At the DFT (r2SCAN) level, alpha-Sn (Fd-3m) (-1% biaxial strain in the (110) plane) shows a calculated density of 5.647 g cm⁻³, a mean nearest-neighbour distance of 2.825 Å, a smallest first-neighbour distance of tin of 2.825 Å, a maximum first-shell Sn–neighbour separation r_max of 2.836 Å and a lattice strain perpendicular to the (110) planes of 0.643 %. Measurements on unstrained Sn (grey, diamond, Fd-3m) find a density of 5.75 g/cm³ (298 K). At the PET-OMat-S (machine-learned potential) level, rhombohedral Rh4Pt3Ir (R-3m) (at 3 GPa) shows a frequency of the lowest Γ-point optical mode (negative values denote imaginary frequencies) of 99.79 cm-1. At the DFT (PBEsol) level, orthorhombic Ir6Hf3In2Mg (Immm) shows a vL (polycrystal) of 4.601 km s⁻¹, a polycrystalline shear wave velocity of 2.460 km s⁻¹ and a Debye temperature (elastic) of 322.2 K. At the DFT (r2SCAN) level, orthorhombic ordered Zr0.5Ti0.25Hf0.25O2 (C222) shows a formation energy from the elements of -3.60 eV atom⁻¹.